{"formula": "Sr2Ca4Te5Se", "sg": "C2/m", "xc": "HSE", "calculated band gap [eV]": 2.38}
{"formula": "CaLa2Ga3", "sg": "P4/mmm", "case": "+2.4% uniaxial strain along [001]", "xc": "r²SCAN", "density of states N(E) averaged over approximately EF ± 0.2 eV [states/eV per atom]": 0.714, "uniaxial stress (+ tensile, − compressive) [GPa]": 0.840}
{"formula": "TiNbC", "sg": "I4_1md", "xc": "SevenNet-l3i5 (machine-learned potential)", "GH [GPa]": 58.76, "Young's modulus (Voigt–Reuss–Hill average) [GPa]": 153.4, "C11 [GPa]": 214.4, "C12 [GPa]": 75.49, "C13 [GPa]": 101.4, "C33 [GPa]": 194.2}
{"formula": "LaOH", "sg": "R-3m", "xc": "GGA-PBEsol", "static εr": 15.5}
{"formula": "TiTe2", "sg": "I4/mmm", "xc": "rVV10", "remark": "without LO-TO splitting", "highest optical phonon frequency at Γ [cm⁻¹]": 183}
{"formula": "hexagonal diamond Si", "sg": "P63/mmc", "case": "-0.5% uniaxial strain along [0001]", "xc": "PET-MAD-S 1.6 (machine-learned potential)", "energy relative to the unstrained structure [meV per atom]": 0.263, "uniaxial stress (+ tensile, − compressive) [GPa]": -0.878}
{"formula": "Ti3Pt2CoAl3", "sg": "P-62m", "xc": "HISS", "calculated band gap [eV]": 0.00}
{"formula": "Lu2S", "sg": "P4/nmm", "xc": "MACE-MPA-0 (machine-learned potential)", "remark": "without LO-TO splitting", "highest optical phonon frequency at Γ [cm⁻¹]": 270}
{"formula": "BaAlGaO4", "sg": "Cc", "xc": "MACE-MPA-0 (machine-learned potential)", "volume [A^3/atom]": 16.0}
{"formula": "RbBiSe2", "sg": "R-3m", "xc": "SevenNet-l3i5 (machine-learned potential)", "E_f [eV per atom]": -0.79}
{"formula": "CaS2", "sg": "Cmcm", "xc": "SevenNet-l3i5 (machine-learned potential)", "volume [A^3/atom]": 23.7}
{"formula": "TaRuAl", "sg": "Imma", "xc": "GGA-PBEsol", "remark": "without LO-TO splitting", "highest optical phonon frequency at Γ [cm⁻¹]": 534}
{"formula": "LaYV2O8", "sg": "I-4m2", "xc": "TM", "volume [A^3/atom]": 14.3}
{"formula": "TaTiCrRu", "sg": "P4mm", "xc": "r²SCAN+rVV10", "density of states N(E) averaged over approximately EF ± 0.2 eV [states/eV per atom]": 0.503, "average electron speed at the Fermi level [10⁵ m/s]": 4.546, "spin polarization P close to the Fermi level [%]": -54.98, "highest spin magnetic moment among all atomic sites [μB]": 1.319}
{"formula": "orthorhombic Ag3Sn", "case": "+1.5% uniaxial strain along [010], other dimensions held", "xc": "r²SCAN", "remark": "without LO-TO splitting", "highest optical phonon frequency at Γ [cm⁻¹]": 148}
{"formula": "TaTi2Fe3Co3Si3", "sg": "Imm2", "xc": "r²SCAN", "density of states N(E) averaged over approximately EF ± 0.4 eV [states/eV per atom]": 0.398, "spin polarization P close to the Fermi level [%]": 82.90, "frequency of the highest optical mode at Γ in the computed cell [cm⁻¹]": 367.8, "highest spin magnetic moment among all atomic sites [μB]": 0.934, "formation energy referenced to the F-43m phases of TiFeCoSi and TaFeCoSi [meV per atom]": 3.914}